First-principles data

HSE06-D3(BJ)//r²SCAN+rVV10 predicts that the reaction Ru(C6H6)(chd) → Ru(C6H6)* + chd (Ru(C6H6)(chd) = (benzene)(1,3-cyclohexadiene)ruthenium) at a full inhibitor layer of bis(dimethylamino)dimethylsilane (bound by SiMe2(NMe2)2 + H* → SiC4H12N* + C2H7N; 2.1 per nm²) on a-SiO2 with a surface OH coverage of 4.1 per nm² (supercell area of 1.45 nm²) (remark: not checked against measurements; from a constrained structure, not a true saddle; includes a rearrangement of the surface; one patch of a glass that a learned potential made; the constraint may raise the top; the products lie above the transition state; the slab has a lower form) has a transition-state energy (relative to the separated reactants) of 2.97 eV and a shift of the transition-state energy by the inhibitor (inhibited less uninhibited surface, each at its best site) of 2.25 eV.